DFT results

Hf3Sn2S5Se5 (#156)
functional: HSE06
theoretical widest gap near the Fermi level: 1.021 eV
theoretical gap between filled and empty levels: 1.021 eV

SrCuInSe3 (P21/m), neutral In vacancy, 24-atom cell, from the pure elements
functional: PBEsol
defect formation energy: 3.00 eV

Ni6CuIn5 (#187), Ga substitutional on In (site 2 of 4), 1 of 15 replaced
functional: LDA
density of states within about 0.4 eV of the Fermi level: 0.565 states/eV per atom

Zr4Ta2C5 (#12), S substitutional on C (site 2 of 3), 1 of 15 replaced
functional: r2SCAN+SOC
density of states within about 0.4 eV of the Fermi level: 0.282 states/eV per atom

Sr2ScRuO6 (#148), neutral Sc-on-Sr antisite, 30-atom host supercell
functional: r2SCAN
remark: not the ground state
net spin moment of the cell: 8 μB
largest spin moment on one atom: 1.629 μB

SrRhGa (#129)
functional: r2SCAN
lattice constant a: 4.400 Å
lattice constant c: 7.415 Å
density: 6.021 g/cm³
mean distance to the nearest neighbour: 2.726 Å
shortest distance between two atoms: 2.510 Å

Zr3S3Se2Te (P3m1)
functional: r2SCAN+rVV10
remark: doubtful
density of states within about 0.4 eV of the Fermi level: 0.208 states/eV per atom

TiCuAl6 (#65), neutral interstitial C atom, 32-atom host supercell
functional: HSE06
density of states within about 0.4 eV of the Fermi level: 0.297 states/eV per atom

BaNiO3 (P63mc), (11-20) surface, 8.4 Å film
functional: PBEsol
mean distance to the nearest neighbour: 2.002 Å
distance between the film's outermost nuclei: 7.901 Å
shortest distance between two atoms: 1.816 Å

ZrCuSn (#187), (11-20) surface, slab thickness = 8.8 Å
functional: LDA
remark: doubtful: it includes the strain energy of another functional's geometry
surface energy: 1.71 J/m²

BaRh2Sb (#166), Ge substitutional on Sb, 1 of 8 replaced
functional: HSE06
density of states within about 0.4 eV of the Fermi level: 0.267 states/eV per atom

Cu2MgTiSTe3 (Cm)
functional: HSE06
lattice constant a: 8.520 Å
lattice constant b: 8.466 Å
lattice constant c: 7.168 Å
density: 4.852 g/cm³
mean distance to the nearest neighbour: 2.438 Å
mean distance from Ti to its 4 nearest neighbours: 2.528 Å

Co3Ag2Cu3 (#8), neutral Cu vacancy (next to 3 Ag, 5 Co and 4 Cu), supercell size: 24 atoms, reference: pure elements
functional: vdW-DF2
remark: doubtful: it includes the strain energy of another functional's geometry
defect formation energy: 0.39 eV

In2Ga3P3As2 (#8), Mg substitutional on Ga (site 2 of 3), 1 of 9 replaced
functional: r2SCAN+D3(BJ)
remark: doubtful
substitution energy: 0.15 eV

W2S2SeTe (P3m1), I substituting for Te (site 2 of 2), 1 in 6
functional: M05-2X
largest spin moment on one atom: 0.462 μB

Sc4FeGa, (010) slab, around 12 Å in thickness, indices relative to the ordered structure's axes, outermost Sc exchanged for Hf
functional: PBEsol
density of states within about 0.2 eV of the Fermi level: 1.045 states/eV per atom

Ni2SnTe2 (#194)
functional: rev-vdW-DF2
density of states within about 0.2 eV of the Fermi level: 0.638 states/eV per atom

Lu2SnCl2 (#164), two-dimensional crystal, 1 ML
functional: r2SCAN+D3(BJ)
density of states within about 0.2 eV of the Fermi level: 0.191 states/eV per atom

Cd6ZnS2Se5 (#160), neutral Cd vacancy (site 1 of 6), supercell size: 42 atoms, reference: pure elements
functional: PBEsol
defect formation energy: 3.21 eV

FeSi-type TcSi, Zn substitutional on Si, 1 of 16 replaced
functional: r2SCAN
substitution energy: 1.57 eV

Ni2GaO4 (#141), Pt substitutional on Ni, 1 of 8 replaced
functional: PBEsol
density of states within about 0.4 eV of the Fermi level: 0.403 states/eV per atom
spin polarisation near the Fermi level: 53.54 %
net spin moment of the cell: 12 μB
largest spin moment on one atom: 1.458 μB

Mn3Fe4 (C2/m)
functional: r2SCAN
remark: doubtful
volume: 13.2 Å³ per atom

In2Ga2PSb3 (#156), (11-20) surface, slab thickness = 4.3 Å
functional: HSE06
theoretical band gap: 2.08 eV

RbFeS2O8 (#147), neutral S vacancy, 36-atom host supercell
functional: HSE06
remark: not the ground state
largest spin moment on one atom: 4.221 μB

HfTi5C3 (#12), neutral C vacancy (site 1 of 4), 36-atom host supercell
functional: r2SCAN
mean outward shift of the defect site's first shell of neighbours: 0.001 Å
largest shift of a host atom: 0.105 Å

CoSnF6 (#148), Cu substitutional on Co, 1 of 4 replaced
functional: HSE06
remark: doubtful
theoretical widest gap near the Fermi level: 2.731 eV

gamma-TiCu (#129)
functional: r2SCAN+rVV10
density of states within about 0.4 eV of the Fermi level: 0.560 states/eV per atom

BaLa8Ir4 (#12), (110) surface, slab thickness = 4.1 Å
functional: vdW-DF2
work function: 1.86 eV

Au6Cu2Ga (#12)
functional: r2SCAN+SOC
density of states within about 0.4 eV of the Fermi level: 0.285 states/eV per atom

Ca2MgCu4 (I4/mcm)
functional: BEEF-vdW
density of states within about 0.4 eV of the Fermi level: 0.472 states/eV per atom

Co2AgCu3 (#156)
functional: r2SCAN
energy of formation: 0.15 eV per atom

YO2 (#12), (010) surface, slab thickness = 5.6 Å
functional: HSE06
electron affinity: 1.15 eV